DFT results

Calculations on tetragonal BiHfTi2O8 [P-42m, no. 111] (gap: G0W0) with G0W0@r2SCAN yield a calculated lowest direct QP bandgap (G0W0, before subtracting the exciton binding energy) of 1.56 eV. Calculations on Ba8Sc3Sb5O24 [Pm-3m] (gap: G0W0) with G0W0@r2SCAN (remark: may be a smaller cell's indirect gap) yield a calculated lowest direct QP bandgap (G0W0, before subtracting the exciton binding energy) of 3.50 eV. Calculations on rhombohedral Rb7Na3Er4(IO3)F21 [R3m, no. 160] with G0W0@r2SCAN (remark: 4f levels left out) yield a calculated lowest direct QP bandgap (G0W0, before subtracting the exciton binding energy) of 8.49 eV. With G0W0@r2SCAN, we obtain for rhombohedral SrSbO3 [R-3, no. 148] (gap: G0W0) a calculated lowest direct QP bandgap (G0W0, before subtracting the exciton binding energy) of 3.34 eV. With G0W0@r2SCAN, we obtain for NH4Na2Tl3Be2InAlF14 [P1] a calculated lowest direct QP bandgap (G0W0, before subtracting the exciton binding energy) of 6.64 eV. With G0W0@r2SCAN, we obtain for trigonal K3NaMo2O8 [P-3m1, no. 164] (gap: G0W0) a calculated lowest direct QP bandgap (G0W0, before subtracting the exciton binding energy) of 7.61 eV. Calculations on tetragonal K2P2TeO8 [P4bm, no. 100] (gap: G0W0) with G0W0@r2SCAN yield a calculated lowest direct QP bandgap (G0W0, before subtracting the exciton binding energy) of 7.29 eV. Calculations on LiDy4Al2TaO12 [P-1] (gap: G0W0) with G0W0@r2SCAN (remark: 4f levels left out) yield a calculated lowest direct QP bandgap (G0W0, before subtracting the exciton binding energy) of 6.60 eV. With G0W0@r2SCAN, we obtain for trigonal NdYIn2O6 [P31m, no. 157] (gap: G0W0) (remark: 4f levels left out) a calculated lowest direct QP bandgap (G0W0, before subtracting the exciton binding energy) of 4.27 eV. Calculations on triclinic Ca2Ge3Cl2F12 [P1, no. 1] (gap: G0W0) with G0W0@r2SCAN yield a calculated lowest direct QP bandgap (G0W0, before subtracting the exciton binding energy) of 7.76 eV. Calculations on SbB3O6 [C2] (gap: G0W0) with G0W0@r2SCAN yield a calculated lowest direct QP bandgap (G0W0, before subtracting the exciton binding energy) of 7.13 eV. Calculations on Mg2GeS4 [Pnma] (gap: G0W0) with G0W0@r2SCAN yield a calculated lowest direct QP bandgap (G0W0, before subtracting the exciton binding energy) of 4.34 eV. With G0W0@r2SCAN, we obtain for SbPO4 [P21/m] (gap: G0W0) a calculated lowest direct QP bandgap (G0W0, before subtracting the exciton binding energy) of 7.00 eV. Calculations on triclinic TaSb3O8 [P-1, no. 2] (gap: G0W0) with G0W0@r2SCAN yield a calculated lowest direct QP bandgap (G0W0, before subtracting the exciton binding energy) of 4.46 eV. With G0W0@r2SCAN, we obtain for monoclinic Na2MgZrS4 [P2/m, no. 10] (gap: G0W0) a calculated lowest direct QP bandgap (G0W0, before subtracting the exciton binding energy) of 2.56 eV. Calculations on monoclinic LiSbO2 [C2/c, no. 15] with G0W0@r2SCAN yield a calculated lowest direct QP bandgap (G0W0, before subtracting the exciton binding energy) of 4.73 eV.